CoAg (R3̄m, no. 166), AFM, alternating (0001) planes
functional: PBEsol
N(E) within ~0.4 eV of EF: 1.210 states/eV per atom
highest spin moment of any atom: 1.736 Bohr magnetons
energy relative to the ferromagnetically initialized state: 31.63 meV per Co atom

PdNi2InSb (P3m1)
functional: PBEsol
compression modulus: 141 GPa

NbPtGa (P6̄2m, no. 189)
functional: PBEsol
N(E) within ~0.2 eV of EF: 0.722 states/eV per atom

LiLa₂TaO₆ (P2₁/c, no. 14), at 3 gigapascals
functional: PBEsol
CBM effective mass: 2.02 m0

Zr₃TiSb₄ (P6̄m2, no. 187), P6̄m2 configuration, 0% heteroatomic pairs
functional: HSE06
remark: doubtful: it includes the strain energy of another functional's geometry
formation enthalpy: -0.72 eV atom⁻¹

Y₃RuSn₃Ge₂ (P6̄2m, no. 189)
functional: r²SCAN
formation enthalpy: -0.68 eV atom⁻¹

FePd₄Ni₄ (C2/m, no. 12)
functional: r²SCAN
magnetic moment per atom: 0.88 μB/atom

EuOI (P4/nmm)
functional: r2SCAN+D3(BJ)
magnetic moment per atom: 2.00 μB/atom

Mg₂ScPd₉ (R3̄m, no. 166), at 8 gigapascals
functional: PET-OMat-S (machine-learned potential)
average volume per atom: 16.4 Å3/atom

MoSe₂ (P6̄m2, no. 187), at 2 gigapascals
functional: rev-vdW-DF2
average volume per atom: 20.2 Å3/atom

Sc4C3 (I-43d), +1.5% biaxial strain in the (001) plane
functional: PET-OMat-S+D3(BJ) (machine-learned potential)
E_strained − E_unstrained: 3.032 meV/atom
average in-plane stress (tensile positive): 2.269 GPa

Mn₂N (Pnnm, no. 58), +1% (001) biaxial strain
functional: HSE06
highest spin moment of any atom: 3.328 Bohr magnetons
experiment: unstrained Mn2N (ξ-Fe2N type, Pbcn): ordered moment 1.4 μB (for Mn, 230 K, neutron diffraction)